Calculations on gaseous SnBr2I (name: dibromoiodotin) with r2SCAN-D4//ωB97X-D3(BJ) (remark: not checked against measurements; probably a little low, as the bonds to iodine come out too short) yield a vertical electron affinity (VEA) of 3.11 eV and a VDE of the anion of 4.06 eV.
With r²SCAN, we obtain for vacancy-assisted diffusion of substitutional zirconium on gold sites in Au (path: the lowest for long-range travel) (remark: the same calculation in PBEsol missed its lab check) a lowest eigenvalue of the saddle-point elastic dipole tensor relative to the orientation-averaged ground state (positive for lattice expansion) of -0.7 eV, an intermediate principal component of the activation elastic dipole, saddle point minus orientation-averaged ground state (positive if it expands the crystal) of 0.9 eV and a ΔP_max, largest principal elastic dipole of the transition state after subtracting the orientation-averaged ground-state dipole (positive for dilatation of the crystal) of 6.7 eV.
With PBEsol on r2SCAN geometries, we obtain for the model's only Ta atom bonded to four N and one O in the electrode in a stack of TaN(001)/amorphous Al2O3/TaN(001) with an excess of 4.8 O atoms nm⁻² (remark: atoms' shifts narrowly missed their lab check; one small model of the interface; the stack has a lower, rebuilt form) an initial-state Ta 4f CLS vs. the electrode-interior average of 0.83 eV.
With r2SCAN+rVV10//rev-vdW-DF2, we obtain for dissociation of adsorbed SiHCl3 into adsorbed SiHCl2 and an adsorbed Cl atom on Si-terminated MnP-type RhSi(011) (axes b < a < c) (remark: not checked against measurements) a ΔE_rxn (species adsorbed separately) of -1.59 eV.
Calculations on the decomposition of surface-bound WO2Br2 to surface-bound WO2Br and bromine adatom on W(110) with rev-vdW-DF2 yield a d_TS(W-Br), breaking bond of 3.47 angstrom, an abs(ν_imag) at the TS, rigid slab of 52 1/cm, a net Bader charge of the adsorbate at the transition state of -1.63 e and a zero-point energy contribution to the forward activation barrier of -0.01 eV.
Calculations on a free-standing (01-11) film of 8 cation layers cut from hexagonal (P-3m1) La2O3 (indexed on a 3.9 × 3.9 × 6.1 Å cell, bare) with r2SCAN+rVV10 (remark: not checked against measurements) yield a surface formation energy (mean of both faces) of 0.93 J m⁻², an energy relative to the bulk hexagonal (P-3m1) phase of 198.9 meV per cation and a magnitude of the vacuum-level step across the film of 0.00 eV.
With scalar-relativistic r2SCAN, we obtain for an isolated pair of neutral Ar and V atoms (lowest electronic state found, the interaction energy over the bare nuclei's repulsion) (remark: not checked against measurements; r2SCAN's free V atom has a configuration that isn't the lowest in CCSD(T)) a screening function φ(0.8 Å) of 0.0254, a screening function φ(0.9 Å) of 0.0178, a screening function φ(1 Å) of 0.0132, a screening function φ(1.1 Å) of 0.00993, a screening function φ(1.2 Å) of 0.00743 and a screening function φ(1.3 Å) of 0.00554.
Calculations on the gas-phase dissociation AlHPh⁺ → AlPh⁺ + H with ωB97M-V//ωB97X-D3(BJ) (remark: not checked against measurements) yield a ΔE_diss(0 K) of 3.08 eV.
With r²SCAN, we obtain for Nd-doped polar orthorhombic Hf0.5Zr0.5O2 (Pca2₁) with Nd on 12.5% of cation sites and charge-compensating vacancies on 3.12% of O sites (zero external stress, random alloy modelled by one Hf14Zr14Nd4O62 SQS) (remark: not checked against measurements) a Hill bulk modulus, B_H of 192 GPa and a polycrystalline shear modulus in the Hill approximation of 85 GPa.
Calculations on reacted ZrCl4 (split into Cl3Zr (on O) and Cl (on Si)) on dried a-SiO2 with strained, exposed Si atoms and 1.4 free OH groups per nm² (areal coverage of 0.69 per square nanometer) with r2SCAN on r2SCAN+rVV10 geometries (remark: one small patch, and a learned potential made the glass; the surface is metastable, as it has a lower form; other products may be lower) yield a ΔE_vac (adsorbate-covered minus adsorbate-free surface) of 0.02 eV.
Calculations on the reaction GeH4(g) → GeH3* + H* (dissociative adsorption) at the two atoms of one dimer (bare Si and bare Si) on bare Si(001)-2×1 surface with one Sn atom occupying the closest equivalent top-layer position that has no bond to the site (2.36 nm² supercell) with transition-state theory on RPBE//r2SCAN+rVV10 (remark: r2SCAN+rVV10 missed its lab check on barriers) yield a log₁₀ of the rate of crossing the barrier from the gas, per free site, in s⁻¹, at p = 1 Torr and T = 400 °C of -0.4, a log₁₀ of the rate of crossing the barrier from the gas, per free site, in s⁻¹, at p = 1 Torr and T = 600 °C of 0.4, a log₁₀ of the rate of crossing the barrier from the gas, per free site, in s⁻¹, at p = 1 Torr and T = 800 °C of 0.9 and a log₁₀ of the rate of crossing the barrier from the gas, per free site, in s⁻¹, at p = 1 Torr and T = 1000 °C of 1.3.
Calculations on the reaction SiCl2(g) + H* → SiHCl2* (insertion in a surface bond) at a surface Sn atom next to Ge on H-covered Ge(001)-2×1 (2.56 nm² supercell) with RPBE//r2SCAN+rVV10 (remark: not checked against measurements) yield an energy of adsorption before reaction, with negative values for bound states of 0.02 eV and a reaction energy relative to the separated reactants of -1.35 eV.